First-principles data

Formula, Symmetry, Method, Result, measured
tetragonal sodium tetrahydroaluminate, -, DFT (r2SCAN), basal-plane hole effective mass 2.6 m_e; hole mass parallel to the c-axis 4.8 m_e, -
BiLi3O4, #136, DFT (r2SCAN), basal-plane hole effective mass 4.5 m_e; hole mass parallel to the c-axis 2.8 m_e, -
Np2LaLi3S6, #12, DFT (r2SCAN), hole effective mass along [010] 7.5 m_e; hole mass 8° off the a-axis 13 m_e; valence-band hole effective mass at an angle of 8° to the reciprocal axis c* 43 m_e, -
Pu2BiTl3Te6, #12, r2SCAN+rVV10, valence-band hole effective mass at an angle of 2° to the reciprocal axis c* 0.54 m_e; hole mass 2° off the a-axis 0.78 m_e; hole effective mass along [010] 0.81 m_e, -
TlCs2SbF6, #146, DFT (r2SCAN), basal-plane hole effective mass 1.4 m_e; hole mass parallel to the c-axis 1.7 m_e, -
Ba2LaF7, P21/c, DFT (r2SCAN), valence-band hole effective mass at an angle of 7° to the reciprocal axis c* 3.6 m_e; hole effective mass along [010] 4.8 m_e; hole mass 7° off the a-axis 8.7 m_e, -
Te2SO7, #31, r2SCAN+rVV10, effective mass of holes in the a direction 1.3 m_e; hole mass parallel to the c-axis 3.1 m_e; hole effective mass along [010] 7.4 m_e, -
LaPdIrO6, P-31c, DFT (r2SCAN), basal-plane hole effective mass 8.7 m_e, -
GaInTeO6, #163, DFT (r2SCAN), basal-plane hole effective mass 15 m_e; hole mass parallel to the c-axis 3.2 m_e, -
H3OVF6, #2, r2SCAN+rVV10, hole effective mass along a direction 15° from [111] 5.4 m_e; hole effective mass along a direction 24° from [1−1−1] 13 m_e, -
WSrBa2O6, #12, DFT (r2SCAN), hole mass 16° off the a-axis 2.0 m_e; valence-band hole effective mass at an angle of 16° to the reciprocal axis c* 4.4 m_e; hole effective mass along [010] 6.3 m_e, -
Fe4NiCuO8, #12, r2SCAN+U, hole effective mass at 5° from the normal to the bc plane 1.8 m_e; hole band mass in a direction inclined at 5° to [001] 5.0 m_e; hole effective mass along [010] 6.9 m_e, -
C11H12N4S2, #2, r2SCAN+rVV10, hole effective mass at 16° from the b axis 1.4 m_e; hole effective mass along a direction 21° from [10−1] 4.3 m_e; hole effective mass along a direction 8° from [1−11] 15 m_e, -
MgBe2Se3, Cc, DFT (r2SCAN), out-of-plane hole effective mass (⊥ ab) 0.38 m_e; effective mass of holes in the a direction 1.5 m_e; hole effective mass along [010] 1.8 m_e, -
HfTl2I4Cl2, #12, r2SCAN+rVV10, hole effective mass along [010] 0.57 m_e; hole mass parallel to the c-axis 0.72 m_e; hole effective mass along a* 14 m_e, -
CoCaO3, #2, r2SCAN+U, hole effective mass at 18° from the b axis 2.9 m_e; valence-band hole effective mass at an angle of 10° to the reciprocal axis c* 7.4 m_e; hole mass 15° off the a-axis 9.7 m_e, -
GaSc3O6, #36, DFT (r2SCAN), effective mass of holes in the a direction 0.65 m_e; hole effective mass along [010] 3.7 m_e; hole mass parallel to the c-axis 4.4 m_e, -
PuYCsBr6, #163, r2SCAN+rVV10, basal-plane hole effective mass 39 m_e, -
Tl3CsCl4, #65, r2SCAN+rVV10, hole effective mass along [010] 0.54 m_e; hole mass parallel to the c-axis 0.55 m_e; effective mass of holes in the a direction 0.56 m_e, -
Cu(NH3)5F2·NH3, P21, r2SCAN+rVV10, hole effective mass along [010] 22 m_e, -
C8H10BrN3O2, #9, r2SCAN+rVV10, valence-band hole effective mass at an angle of 19° to the reciprocal axis c* 4.0 m_e; hole mass 19° off the a-axis 8.1 m_e, -
FeSeO4Cl, #129, r2SCAN+U, basal-plane hole effective mass 3.4 m_e; hole mass parallel to the c-axis 4.5 m_e, -
red copper oxide, #141, DFT (r2SCAN), basal-plane hole effective mass 2.6 m_e; hole mass parallel to the c-axis 3.0 m_e, "Cu2O (Pn-3m): hole mass = 0.7 m_e, hole mass = 0.56 m_e"
CaPtB2O6, #148, DFT (r2SCAN), basal-plane hole effective mass 2.6 m_e; hole mass parallel to the c-axis 2.1 m_e, -
TlCuVCl5, C2/c, r2SCAN+U+rVV10, hole effective mass along [010] 5.4 m_e; hole effective mass at 9° from the normal to the bc plane 5.7 m_e; hole band mass in a direction inclined at 9° to [001] 7.3 m_e, -
Ti3Ba3O8, #2, r2SCAN+U, hole effective mass at 10° from the b axis 0.74 m_e; valence-band hole effective mass at an angle of 9° to the reciprocal axis c* 7.1 m_e; hole effective mass at 11° from the normal to the bc plane 15 m_e, -
Rb3H6B, #36, DFT (r2SCAN), hole mass parallel to the c-axis 2.9 m_e; effective mass of holes in the a direction 3.6 m_e; hole effective mass along [010] 10 m_e, -
BeK2H4, #62, DFT (r2SCAN), effective mass of holes in the a direction 1.6 m_e; hole effective mass along [010] 5.3 m_e; hole mass parallel to the c-axis 6.8 m_e, -
Li2CdC2O6, #148, r2SCAN+rVV10, basal-plane hole effective mass 2.3 m_e; hole mass parallel to the c-axis 5.2 m_e, -
MnSr2O4, #139, r2SCAN+U, basal-plane hole effective mass 3.7 m_e; hole mass parallel to the c-axis 1.3 m_e, -
BiRbSeS, #160, r2SCAN+rVV10, basal-plane hole effective mass 0.99 m_e; hole mass parallel to the c-axis 6.3 m_e, -
MnGdRbO3, #63, r2SCAN+U, effective mass of holes in the a direction 3.1 m_e; hole mass parallel to the c-axis 8.2 m_e, -